DFT results

- hcp cobalt, +2% uniaxial strain along [1-100]: EAM (force field) lowest optical phonon at the zone centre (negative if imaginary) 161.8 cm⁻¹
- Rb3Al2GaBi3H3 (R3), +3% uniaxial strain along [1-100], other dimensions held: r2SCAN meta-GGA lowest optical phonon at the zone centre (negative if imaginary) 46.41 cm⁻¹
- Heusler-type trimanganese silicide, -1.2% uniaxial strain along [001]: DFT (PBEsol) (remark: doubtful) lowest optical phonon at the zone centre (negative if imaginary) 225.1 cm⁻¹
- monoclinic MoSTe (C2/m): rVV10 lowest optical phonon at the zone centre (negative if imaginary) -211.2 cm⁻¹
- tetragonal YTi2Fe3 (P4/mmm): DFT (PBEsol) lowest optical phonon at the zone centre (negative if imaginary) 86.14 cm⁻¹
- rhombohedral ordered Mg0.8Zn0.2O (R-3m): rigid-ion Morse (force field) lowest optical phonon at the zone centre (negative if imaginary) 112.8 cm⁻¹
- tetragonal Ba4Zn (I4/m): r2SCAN meta-GGA lowest optical phonon at the zone centre (negative if imaginary) 39.71 cm⁻¹
- Cs2Ba2BiSb (P-4m2): DFT (PBEsol) lowest optical phonon at the zone centre (negative if imaginary) 18.32 cm⁻¹
- tetragonal scheelite bismuth vanadate, +2% uniaxial strain along [001], other dimensions held: r²SCAN+D3(BJ) lowest optical phonon at the zone centre (negative if imaginary) 45.30 cm⁻¹, mean electronic relative permittivity 6.392, long-wavelength refractive index (mean over directions) 2.528, birefringence (extraordinary less ordinary index) -0.206 [expt.: unstrained BiVO4 (phase not stated): refractive index = 2.45 (at 670 nm, mean index)]
- cubic antiperovskite Sr3SnO: AM05 lowest optical phonon at the zone centre (negative if imaginary) 84.11 cm⁻¹
- orthorhombic LaYCo2Ge2Si4 (Amm2): DFT (PBEsol) lowest optical phonon at the zone centre (negative if imaginary) 99.83 cm⁻¹
- monoclinic ordered AlSb0.6As0.4 (Cm): MACE-MPA-0 (machine-learned potential) lowest optical phonon at the zone centre (negative if imaginary) 63.05 cm⁻¹
- GaBP2 (P3m1), -1.5% biaxial strain in the (0001) plane: r2SCAN meta-GGA lowest optical phonon at the zone centre (negative if imaginary) 73.72 cm⁻¹
- SrAuP (P-6m2): PET-MAD-S 1.6 (machine-learned potential) lowest optical phonon at the zone centre (negative if imaginary) 47.99 cm⁻¹
- tetrataenite (NiFe), +3% uniaxial strain along [100]: r2SCAN meta-GGA lowest optical phonon at the zone centre (negative if imaginary) 210.1 cm⁻¹
- orthorhombic zinc silicon nitride (Pna2_1), +3.6% shear strain between [001] and [100]: DFT (PBEsol) lowest optical phonon at the zone centre (negative if imaginary) 140.8 cm⁻¹, mean electronic relative permittivity 5.208, long-wavelength refractive index (mean over directions) 2.282 [expt.: ZnSiN2 (Pna21): refractive index = 2.18 (film, at 676.4 nm, in the basal plane, TM guided mode, assumed to be n_y)]
- monoclinic HfPbSi2CGe3 (Cm): DFT (PBEsol) lowest optical phonon at the zone centre (negative if imaginary) 40.87 cm⁻¹
- tetragonal BaCuSn3 (I4mm), -0.5% biaxial strain in the (100) plane: HSE06 hybrid DFT lowest optical phonon at the zone centre (negative if imaginary) 62.14 cm⁻¹
- Pb4Ge3Sn (P3m1): MACE-MPA-0 (machine-learned potential) lowest optical phonon at the zone centre (negative if imaginary) 14.51 cm⁻¹
- TiSnPtS6 (R3), at 4 GPa: PET-MAD-S 1.6+D3(BJ) (machine-learned potential) lowest optical phonon at the zone centre (negative if imaginary) 67.71 cm⁻¹
- alpha-Sr2VO4: SevenNet-l3i5 (machine-learned potential) lowest optical phonon at the zone centre (negative if imaginary) 99.56 cm⁻¹
- orthorhombic CaHg2Cd2S5 (Imm2): HSE06 hybrid DFT lowest optical phonon at the zone centre (negative if imaginary) 25.97 cm⁻¹
- LiNbO3-type MgTiO3 (R3c): rigid-ion Morse (force field) lowest optical phonon at the zone centre (negative if imaginary) 210.5 cm⁻¹
- rhombohedral Na2PtI6 (R-3), -3% uniaxial strain along [11-20]: PET-OMat-S+D3(BJ) (machine-learned potential) lowest optical phonon at the zone centre (negative if imaginary) 37.25 cm⁻¹